DFT results

crystal, space group, theory, result
CrV2(PO4)3, C2/c, r2SCAN+U, V quadrupolar coupling constant C_Q (absolute value) 8.79 MHz; highest NQR transition frequency for V 1.69 MHz
La6Ge3Se14, P3, r2SCAN+rVV10, NN Ge–Se separation 2.32 Å; NN La–Se separation 3.01 Å
Pu3CSb, Pm-3m, r2SCAN, average atomic basin volume of plutonium from Bader analysis 22.6 Å^3; average atomic basin volume of carbon from Bader analysis 13.6 Å^3; average atomic basin volume of antimony from Bader analysis 38.0 Å^3
La2RhIn, Pnma, r2SCAN, In 5s PDOS per atom integrated over occupied states 1.2; E_F-referenced center of mass of the occupied In 5s partial DOS -5.51 eV; In 5p PDOS per atom integrated over occupied states 2.0; E_F-referenced center of mass of the occupied In 5p partial DOS -1.68 eV